- Hf6FeNi (space group I4/mmm), (100) surface, 4.5 Å film: DFT-r2SCAN average nearest-neighbor distance 2.586 Å, film thickness (nucleus to nucleus) 2.217 Å, smallest interatomic separation 2.434 Å
- monoclinic Sc3Se2S2 (space group C2/m, #12), (001) slab, 19.1 Å film: DFT-r2SCAN average nearest-neighbor distance 2.609 Å, film thickness (nucleus to nucleus) 17.89 Å, smallest interatomic separation 2.503 Å
- orthorhombic Ca3Al2Si2 (space group Immm, #71), (010) slab, 11.1 Å film: DFT-r2SCAN average nearest-neighbor distance 2.736 Å, film thickness (nucleus to nucleus) 9.569 Å, smallest interatomic separation 2.439 Å
- hexagonal Ti4GeC2Bi (space group P-6m2, #187), (11-20) slab, 6.3 Å film: DFT-r2SCAN average nearest-neighbor distance 2.221 Å, film thickness (nucleus to nucleus) 5.988 Å, smallest interatomic separation 2.000 Å
- tetragonal Ti2Bi (space group I4/mmm, #139), (100) slab, 6.1 Å film: DFT-r2SCAN average nearest-neighbor distance 2.818 Å, film thickness (nucleus to nucleus) 4.261 Å, smallest interatomic separation 2.626 Å
- tetragonal NbFeNiGa (space group I-4m2, #119), (100) slab, 3.8 Å film: DFT-r2SCAN average nearest-neighbor distance 2.408 Å, film thickness (nucleus to nucleus) 2.210 Å, smallest interatomic separation 2.371 Å
- tetragonal Co5Ga4Ge (space group P4/mmm, #123), (110) slab, 8.0 Å film: DFT-PBEsol average nearest-neighbor distance 2.400 Å, film thickness (nucleus to nucleus) 6.507 Å, smallest interatomic separation 2.310 Å
- tetragonal IrPdGe (space group P4/nmm, #129), (100) slab, 5.8 Å film: DFT-r2SCAN average nearest-neighbor distance 2.453 Å, film thickness (nucleus to nucleus) 4.090 Å, smallest interatomic separation 2.441 Å
- Cs2TeCl4Br2 (space group I4/mmm), (100) surface, 3.8 Å film: DFT-HSE06 average nearest-neighbor distance 2.802 Å, film thickness (nucleus to nucleus) 3.526 Å, smallest interatomic separation 2.552 Å
- rhombohedral ordered Hg0.5Zn0.5S (space group R3m, #160), (11-20) slab, 7.9 Å film: DFT-HSE06 average nearest-neighbor distance 2.348 Å, film thickness (nucleus to nucleus) 6.678 Å, smallest interatomic separation 2.281 Å
- monoclinic Ba3TcO6 (space group C2/m, #12), (010) slab, 6.0 Å film: DFT-r2SCAN average nearest-neighbor distance 2.103 Å, film thickness (nucleus to nucleus) 4.653 Å, smallest interatomic separation 1.770 Å
- monoclinic Hf2Zr2SnS10 (space group C2/m, #12), ultrathin sheet, 1 layer: r2SCAN+D3(BJ) average nearest-neighbor distance 2.535 Å, thickness between the outermost atoms 3.218 Å, unit cell dimension a 3.657 Å, unit-cell parameter b 31.77 Å
- tetragonal SrRuNiSi2 (space group I-4m2, #119), (100) slab, 8.0 Å film: DFT-r2SCAN average nearest-neighbor distance 2.423 Å, film thickness (nucleus to nucleus) 6.616 Å, smallest interatomic separation 2.190 Å
- tetragonal Zr4AuAg (space group P4/mmm, #123), (110) slab, 4.6 Å film: DFT-r2SCAN average nearest-neighbor distance 2.844 Å, film thickness (nucleus to nucleus) 2.700 Å, smallest interatomic separation 2.833 Å
- TiTe2 (space group R-3m), sheet, 4 layers: r2SCAN+D3(BJ) average nearest-neighbor distance 2.764 Å, thickness between the outermost atoms 24.10 Å, mean layer spacing 6.888 Å
- monoclinic La3Ni7Cu2 (space group C2/m, #12), (100) slab, 8.2 Å film: DFT-r2SCAN average nearest-neighbor distance 2.530 Å, film thickness (nucleus to nucleus) 7.123 Å, smallest interatomic separation 2.404 Å
- tetragonal Mo4Cr (space group I4/m, #87), (110) slab, 4.9 Å film: DFT-r2SCAN average nearest-neighbor distance 2.518 Å, film thickness (nucleus to nucleus) 3.113 Å, smallest interatomic separation 2.505 Å
- rhombohedral CoNi3 (space group R-3m, #166), (11-20) slab, 4.9 Å film: DFT-PBEsol average nearest-neighbor distance 2.364 Å, film thickness (nucleus to nucleus) 3.478 Å, smallest interatomic separation 2.354 Å
- hexagonal FePt2 (space group P6_3/mmc, #194), (11-20) slab, 8.6 Å film: DFT-r2SCAN average nearest-neighbor distance 2.549 Å, film thickness (nucleus to nucleus) 6.524 Å, smallest interatomic separation 2.468 Å
- orthorhombic Sc2Cu2Sn (space group Cmmm, #65), (110) slab, 15.8 Å film: DFT-r2SCAN average nearest-neighbor distance 2.583 Å, film thickness (nucleus to nucleus) 14.21 Å, smallest interatomic separation 2.412 Å
- cubic MgIr2In (space group Fm-3m, #225), (110) slab, 6.7 Å film: DFT-r2SCAN average nearest-neighbor distance 2.655 Å, film thickness (nucleus to nucleus) 4.910 Å, smallest interatomic separation 2.554 Å
- tetragonal Sc5Ir4Pd (space group P4/mmm, #123), (110) slab, 8.9 Å film: DFT-r2SCAN average nearest-neighbor distance 2.722 Å, film thickness (nucleus to nucleus) 6.944 Å, smallest interatomic separation 2.651 Å
- trigonal Ta2W (space group P-3m1, #164), (0001) slab, 8.5 Å film: DFT-r2SCAN average nearest-neighbor distance 2.712 Å, film thickness (nucleus to nucleus) 7.096 Å, smallest interatomic separation 2.686 Å
- RhCu5, (010) film, about 7 Å thick, with Pt for the outermost Cu: DFT-PBEsol average nearest-neighbor distance 2.514 Å, thickness between the outermost atoms 6.255 Å, shortest interatomic distance between a substituted site and the remainder of the film 2.541 Å
- hexagonal Co5Al (space group P-62m, #189), (10-10) slab, 7.4 Å film: DFT-PBEsol average nearest-neighbor distance 2.360 Å, film thickness (nucleus to nucleus) 5.977 Å, smallest interatomic separation 2.326 Å
- WMoSSe3 (space group Pmc21), sheet, 1 layer: HSE06+D3 average nearest-neighbor distance 2.447 Å, thickness between the outermost atoms 3.367 Å, unit cell dimension a 3.237 Å, unit-cell parameter b 5.600 Å
- orthorhombic CoPd2 (space group Immm, #71), (010) slab, 9.2 Å film: DFT-r2SCAN average nearest-neighbor distance 2.607 Å, film thickness (nucleus to nucleus) 7.556 Å, smallest interatomic separation 2.574 Å
- orthorhombic Mg2CdSe2Te (space group Cmc2_1, #36), (100) slab, 6.5 Å film: DFT-HSE06 average nearest-neighbor distance 2.561 Å, film thickness (nucleus to nucleus) 4.768 Å, smallest interatomic separation 2.486 Å
- stage-1 LiC6, (10-10) slab, 11.2 Å film: DFT-r2SCAN average nearest-neighbor distance 1.510 Å, film thickness (nucleus to nucleus) 9.820 Å, smallest interatomic separation 1.289 Å
- NbPt4Pd2, (110) thin film, about 11 Å thick (on the ordered crystal's own axes), with Ni for the outermost Pd: DFT-PBEsol average nearest-neighbor distance 2.610 Å, thickness between the outermost atoms 9.768 Å, shortest interatomic distance between a substituted site and the remainder of the film 2.522 Å
- orthorhombic ordered Sn0.5Si1.5GeC (space group Fmm2, #42), (110) slab, 12.3 Å film: DFT-r2SCAN average nearest-neighbor distance 2.042 Å, film thickness (nucleus to nucleus) 12.72 Å, smallest interatomic separation 1.831 Å
- orthorhombic NbIrB3 (space group Cmcm, #63), (001) slab, 9.5 Å film: DFT-r2SCAN average nearest-neighbor distance 2.003 Å, film thickness (nucleus to nucleus) 8.098 Å, smallest interatomic separation 1.739 Å